Calculated properties

formula & space group & case & method & remark & result \\
\hline
Sr2ZnIn2 & C2/m & Ga substituting for Zn, 1 in 6 & vdW-DF3-opt1 & - & near-Fermi-level density of states (DOS, window half-width ≈ 0.4 eV) 0.653 states/eV per atom \\
Fe11Co5 & P4/mmm & neutral Fe vacancy (site 2 of 4), 32-atom cell & GGA-PBEsol & - & near-Fermi-level density of states (DOS, window half-width ≈ 0.4 eV) 0.701 states/eV per atom; near-E$_{F}$ spin polarization -12.92 %; total magnetization of the cell 70.6 Bohr magnetons; highest spin magnetic moment among all atomic sites 2.738 Bohr magnetons \\
orthorhombic SnCdO$_{3}$(1 0 0) slab & - & 11.2 Å film & HSEsol & - & ionization potential 7.3 eV \\
FeCrCoO$_{4}$ & Imma & neutral O-site vacancy ($\mathrm{V_{O}}$) (next to 1 Co, 2 Cr and 1 Fe), 28-atom cell, from the pure elements & r²SCAN & not the ground state & defect formation enthalpy ΔH$_{f}$ 5.1 eV \\
ordered In$_{0.5}$Al$_{0.5}$S & C2 & - & mBEEF & doubtful & electron effective mass m* 0.48 mₑ \\
In4P3As & R3m & (11-20) surface, 8.4 Å film & r²SCAN & - & electron affinity 3.9 eV \\
Sc12ZnIn3 & P4/mmm & Pb substituting for In (site 2 of 2), 1 in 6 & r2SCAN+rVV10 & - & substitution energy E$_{sub}$ 0.0 eV \\
Bi$_{2}$Sr$_{2}$O$_{5}$ & P2$_{1}$/m & substitutional Mg on the Bi site ($\mathrm{Mg_{Bi}}$) (site 1 of 2), 1 in 8 & r2SCAN+D3(BJ) & doubtful: it includes the strain energy of another functional's geometry & substitution energy E$_{sub}$ -0.3 eV \\
ordered MgSe$_{0.5}$Te$_{0.5}$ & Cm & substitutional As on the Se site ($\mathrm{As_{Se}}$) (site 2 of 2), 1 in 12 & GGA-PBEsol & - & total magnetization of the cell 1 Bohr magnetons; highest spin magnetic moment among all atomic sites 0.373 Bohr magnetons \\
AlAg$_{3}$ & C2/m & substitutional Pb on the Al site ($\mathrm{Pb_{Al}}$), 1 in 8 & HSE & - & near-Fermi-level density of states (DOS, window half-width ≈ 0.4 eV) 0.247 states/eV per atom \\
Ca3Y3AgS8 & R-3m & neutral Y vacancy, 30-atom cell & GGA-PBEsol & - & total magnetization of the cell 1 Bohr magnetons; highest spin magnetic moment among all atomic sites 0.231 Bohr magnetons \\
FeCa$_{4}$O$_{5}$ & I4/m & - & MACE-MPA-0 (machine-learned potential) & - & cell volume per atom 13 Å^3/atom \\